{"compound": "diamond cubic elemental silicon", "system": "Ti interstitial, net spin 2 μB at charge +2 and 3 μB at charge +1", "method": "DD-r²SCAN", "remark": "this level is far from its measurements; such barriers missed their lab check, and real ones can be far lower", "hole capture barrier from Marcus theory (initial charge state +1) [eV]": 0.00}
{"compound": "monoclinic hafnium(IV) oxide", "system": "Ca substitutional on Hf, net spin 0 μB at charge 0 and 1 μB at charge -1, in a metastable form at charge -1", "method": "DD-r²SCAN", "remark": "one charge is never the lowest (negative U); one vibration describes it poorly; from an extrapolated curve; such barriers missed their lab check, and real ones can be far lower", "Marcus barrier for electron capture in charge state 0 [eV]": 0.08}